## gas-phase electron-impact dissociative ionization MnBr + e⁻ → Mn⁺ + Br + 2e⁻
PBE0-D3(BJ)//ωB97X-D3(BJ) results
remark: not checked against measurements; includes a large, rough spin-orbit shift
thermochemical threshold energy at 0 K: 10.31 eV

## the gas-phase dissociative electron attachment e⁻ + SnH2Et → SnHEt + H⁻
ωB97M-V//ωB97X-D3(BJ) results
remark: not checked against measurements
thermochemical threshold energy at 0 K: 1.26 eV

## gas-phase ion-pair formation e⁻ + GeF4(SMe2) → GeF4⁻ + Me2S⁺ + e⁻
ωB97M-V//ωB97X-D3(BJ) results
remark: not checked against measurements
thermochemical threshold energy at 0 K: 7.54 eV

## gas-phase dissociative ionization e⁻ + WCl5(SMe) → WCl5⁺ + SMe + 2 e⁻
ωB97M-V//ωB97X-D3(BJ) results
remark: not checked against measurements
thermochemical threshold energy at 0 K: 9.96 eV

## gas-phase dissociative electron attachment e⁻ + ReO(OMe) → Re(OMe) + O⁻
r2SCAN-D4//ωB97X-D3(BJ) results
remark: not checked against measurements
thermochemical threshold energy at 0 K: 5.99 eV

## RhCl⁺ + F + 2e⁻ channel in electron ionization of gaseous RhFCl
CCSD(T)//ωB97X-D3(BJ) results
remark: not checked against measurements
thermochemical threshold energy at 0 K: 13.00 eV

## gas-phase dissociative ionization e⁻ + AlMe(iBu) → AlMe⁺ + iBu + 2 e⁻
r2SCAN-D4//ωB97X-D3(BJ) results
remark: not checked against measurements
thermochemical threshold energy at 0 K: 9.37 eV

## SiFBr⁺ + O + 2e⁻ channel in electron ionization of gaseous SiOFBr
PBE0-D3(BJ)//ωB97X-D3(BJ) results
remark: not checked against measurements
thermochemical threshold energy at 0 K: 14.99 eV

## gas-phase dissociative electron attachment e⁻ + SbH(NHMe)2 → Sb(NHMe)2 + H⁻
PBE0-D3(BJ)//ωB97X-D3(BJ) results
remark: not checked against measurements
thermochemical threshold energy at 0 K: 2.06 eV

## the gas-phase dissociative electron attachment e⁻ + ZnCl(OMe) → ZnCl + OCH3⁻
CCSD(T)//ωB97X-D3(BJ) results
remark: not checked against measurements
thermochemical threshold energy at 0 K: 2.14 eV

## gas-phase dissociative ionization e⁻ + Ga(NEt2)3 → Ga(NEt2)2⁺ + NEt2 + 2 e⁻
r2SCAN-D4//ωB97X-D3(BJ) results
remark: not checked against measurements
thermochemical threshold energy at 0 K: 8.49 eV

## dissociative ionization of gaseous WI2 into WI + I⁺ + 2 e⁻ by electron impact
PBE0-D3(BJ)//ωB97X-D3(BJ) results
remark: not checked against measurements; includes a large, rough spin-orbit shift
thermochemical threshold energy at 0 K: 13.55 eV

## dissociative electron capture by gaseous SnH2(AsH3) to form the SnH2⁻ anion and neutral AsH3
CCSD(T)//ωB97X-D3(BJ) results
remark: not checked against measurements
thermochemical threshold energy at 0 K: -0.70 eV

## the gas-phase dissociative ionization e⁻ + WF4(OH) → WF4⁺ + OH + 2 e⁻
r2SCAN-D4//ωB97X-D3(BJ) results
remark: not checked against measurements
thermochemical threshold energy at 0 K: 12.82 eV

## gas-phase dissociative ionization e⁻ + ZnEt2(NMe3) → ZnEt2⁺ + NMe3 + 2 e⁻
ωB97M-V//ωB97X-D3(BJ) results
remark: not checked against measurements
thermochemical threshold energy at 0 K: 8.64 eV

## gas-phase dissociative electron attachment e⁻ + 1,4-C6H4F2 → C6H3F2 (SMILES Fc1[c]cc(F)cc1) + H⁻, parent molecule: 1,4-difluorobenzene
B2GP-PLYP-D3(BJ)//ωB97X-D3(BJ) results
remark: not checked against measurements
thermochemical threshold energy at 0 K: 4.40 eV

## gas-phase dissociative electron attachment e⁻ + GaMe3(NCMe) → GaMe3⁻ + MeCN, NCMe: acetonitrile
B2GP-PLYP-D3(BJ)//ωB97X-D3(BJ) results
remark: not checked against measurements
thermochemical threshold energy at 0 K: 0.66 eV

## dissociative ionization of gaseous HfF(NH2) into Hf(NH2) + F⁺ + 2 e⁻ by electron impact
ωB97M-V//ωB97X-D3(BJ) results
remark: not checked against measurements; the spin-orbit correction may lower a closed shell slightly too much
thermochemical threshold energy at 0 K: 24.27 eV

## CF3CF⁺ + H + 2e⁻ channel in electron ionization of gaseous CF3CHF, parent molecule: 1,2,2,2-tetrafluoroethyl radical
B2GP-PLYP-D3(BJ)//ωB97X-D3(BJ) results
remark: not checked against measurements
thermochemical threshold energy at 0 K: 14.49 eV

## the gas-phase dissociative electron attachment e⁻ + Ni(EtCp)F → Ni(EtCp) + F⁻
B2GP-PLYP-D3(BJ)//ωB97X-D3(BJ) results
remark: not checked against measurements
thermochemical threshold energy at 0 K: 1.33 eV

## dissociative ionization of gaseous RuO2Br into RuOBr + O⁺ + 2 e⁻ by electron impact
ωB97M-V//ωB97X-D3(BJ) results
remark: not checked against measurements; unsure, as CCSD(T) disagrees; a ground state's spin is unsure
thermochemical threshold energy at 0 K: 18.41 eV

## electron-induced heterolytic cleavage MoOCl(NH2) → MoO(NH2)⁺ + Cl⁻ in the gas phase
ωB97M-V//ωB97X-D3(BJ) results
remark: not checked against measurements; a ground state's spin is unsure
thermochemical threshold energy at 0 K: 8.41 eV

## gas-phase dissociative ionization e⁻ + MoO2Cl2(SMe2) → MoO2Cl2 + Me2S⁺ + 2 e⁻
B2GP-PLYP-D3(BJ)//ωB97X-D3(BJ) results
remark: not checked against measurements
thermochemical threshold energy at 0 K: 9.21 eV

## CHCC⁺ + N + 2e⁻ channel in electron ionization of gaseous HC3N, parent molecule: cyanoacetylene
PBE0-D3(BJ)//ωB97X-D3(BJ) results
thermochemical threshold energy at 0 K: 17.71 eV